Calculated properties

## tetrataenite (NiFe), under biaxial strain of +1.5% in the (110) plane, other dimensions fixed
LAK results
density of electronic states g(E) within roughly 0.2 eV on either side of the Fermi level: 0.707 states/eV per atom
average Fermi velocity: 4.309 10⁵ m/s
spin polarization near the Fermi level: -66.82 %
maximum site-projected spin moment: 3.116 Bohr magnetons
energy relative to the unstrained structure: 5.601 meV/atom
mean in-plane stress (negative in compression): 5.048 GPa
expt.: unstrained Fe0.5Ni0.5 (alloy, Fm-3m): ordered moment = 2.54 μB (single crystal, for Fe, 300 K, disordered, neutron scattering)